monoclinic In2Al2N3Sb (C2) | HSE03 | calculated electronic band gap 0.00 eV
trigonal HfPt3S8 (P-3m1), +3% (0001) biaxial strain | HISS+SOC | calculated electronic band gap 1.23 eV
hexagonal Hf2CSe (P6_3/mmc) | HSE12s+SOC | calculated electronic band gap 0.00 eV
monoclinic K3Sc3Se2STe3 (Cm), +1.6% [100] uniaxial strain, lateral dimensions fixed | LDA+SOC | calculated electronic band gap 0.53 eV
monoclinic RbCdIrI4Cl2 (C2) | r2SCAN+D3(BJ)-ATM+SOC | calculated electronic band gap 1.76 eV
cubic RhNiAl2 (Fm-3m) | r²SCAN | calculated electronic band gap 0.00 eV
Mg2CdZnTe3Se (Pmm2) | HSE06 | calculated electronic band gap 1.99 eV
orthorhombic Ca2Rh2Zn (Immm) | HSE06 | calculated electronic band gap 0.00 eV
orthorhombic Ti2Ru2CN (Imm2) | optB88-vdW | calculated electronic band gap 0.00 eV
tetragonal KHI2 (I4/mcm), +1.5% (001) biaxial strain | HSE06 | calculated electronic band gap 4.65 eV
orthorhombic CsTe (Pbam) | HSE06 | calculated electronic band gap 1.81 eV
C15b MgCu4Sn, (001) in-plane biaxial strain of +2%, no out-of-plane cell relaxation | PBEsol | calculated electronic band gap 0.00 eV